Computed values

Q: What does r2SCAN meta-GGA give for the Σ49 (853)[-111] symmetric tilt grain boundary in fcc Al?
A: The d_min(Al-Al) is 2.58 Å.